Simulation summary

- Ti2PBi in P63/mmc, (11-20) surface, 9.1 Å film: vdW-DF2 (remark: doubtful: it includes the strain energy of another functional's geometry) surface energy σ 1.10 J/m^2
- theta-Al2O3, H at the O position (site 1 of 3), 8.33% H: r2SCAN+D3(BJ) total spin magnetic moment of the cell 1 μB, maximum spin magnetic moment on a single atom 0.090 μB
- Ru2FeAl in R-3m, Co at the Fe position, 1 in 8: PBEsol+DMFT highest long-lived on-site d-electron moment in the paramagnetic (PM) phase 2.503 μB, maximum equal-time d-shell moment 2.765 μB
- Fe3O4 in I41/amd, Sn at the Fe position (4-fold site), 1 in 12: AM05+U density of states within about 0.4 eV of the Fermi energy 0.149 states/eV per atom, spin polarisation near the Fermi level -99.36 %, total spin magnetic moment of the cell 50 μB, maximum spin magnetic moment on a single atom 4.332 μB
- Sn4GeSi3 in P1, neutral Ge vacancy, 32-atom cell, from the pure elements: DFT (PBEsol) E_f 0.87 eV
- Sn4Ge11Si in P3m1, neutral Sn-site vacancy (site 4 of 4), 48-atom cell: HISS (remark: doubtful: a label or description may not fit the structure that was computed) density of states within about 0.4 eV of the Fermi energy 0.112 states/eV per atom
- SrCaAg2As2 in P-3m1, (11-20) surface, 11.1 Å film: PET-OMAD-S (machine-learned potential) surface energy σ 0.77 J/m^2
- FeRhCu2(100) slab in I-4m2, 3.7 Å film: HSE06 hybrid DFT density of states within about 0.2 eV of the Fermi energy 0.284 states/eV per atom, maximum spin magnetic moment on a single atom 3.595 μB
- Li2IrCl6 in R-3, S at the Cl position, 4.17% S: MS1 density of states within about 0.4 eV of the Fermi energy 0.553 states/eV per atom, spin polarisation near the Fermi level -21.03 %, total spin magnetic moment of the cell 1.985 μB, maximum spin magnetic moment on a single atom 0.523 μB
- W4Cr5 in I4/mmm: MACE-MPA-0 (machine-learned potential) (remark: without LO-TO splitting) ω_max(Γ) 289 cm⁻¹
- RbScTe2(11-20) slab in P63/mmc, 6.4 Å film: r2SCAN+D3(BJ) E_vac − E_CBM 3.11 eV
- Sr8PtBi5 in I-4, neutral interstitial N atom, 28-atom cell: DFT (PBEsol) density of states within about 0.4 eV of the Fermi energy 0.232 states/eV per atom
- TaMn2Ga in P4/mmm, Li substituting for Ga, 1 in 8: PET-OMat-S (machine-learned potential) substitutional energy 1.53 eV
- PtAgCu2(110) slab in P4/mmm, 7.9 Å film: DFT-LDA (remark: doubtful) work function Φ 5.18 eV
- NiTe in R3m, (11-20) surface, 5.2 Å film: optB88-vdW density of states within about 0.2 eV of the Fermi energy 0.779 states/eV per atom
- Ti2SiAsTe2, neutral Si-site vacancy in a sheet, 24-atom cell: r2SCAN meta-GGA vertical height h between the lowest and highest atoms 6.631 Å, avg. 1NN radial relaxation around the defect (+ outward, − inward) 0.006 Å, largest displacement magnitude among host-lattice atoms 0.102 Å
- Y3Sc5N8 in Pm, neutral Y-on-Sc antisite (site 3 of 5), 32-atom cell: AM05 computed E_LUMO − E_HOMO 0.058 eV
- Zr4V2C3N3 in P3m1: DFT (PBEsol) density of states within about 0.4 eV of the Fermi energy 0.460 states/eV per atom, maximum spin magnetic moment on a single atom 0.000 μB
- Ti2Ag in I4/mmm, Na at the Ag position, 20% Na: r2SCAN meta-GGA density of states within about 0.4 eV of the Fermi energy 0.764 states/eV per atom
- Ag7Cu3(010) slab in Amm2, 7.9 Å film: EAM (force field) surface energy σ 0.99 J/m^2
- Y4ZnAl3(110) slab in P4/mmm, 12.4 Å film: r2SCAN meta-GGA density of states within about 0.2 eV of the Fermi energy 0.565 states/eV per atom
- Lu4Hf3O12 in P-1: HSE06 hybrid DFT cell parameter a 6.244 Å, b-axis lattice constant 6.271 Å, lattice constant c 6.458 Å
- Ti5C4O in R-3m, N substituting for C (site 1 of 2), 1 in 16: HSE06 hybrid DFT substitutional energy -1.41 eV
- Mn3CrGa2 in Amm2: MACE-MPA-0 (machine-learned potential) Voigt–Reuss–Hill shear modulus 82.84 GPa, aggregate Young's modulus Y (VRH) 202.2 GPa, maximum zone-centre phonon frequency ω_max of the modelled cell 256.5 cm⁻¹, Mn2Ga–Cr2Ga mixing energy (I4/mmm endmembers as reference) -8.804 meV atom⁻¹, ν_VRH 0.220, longitudinal sound velocity vl (polycrystalline) 5.399 km/s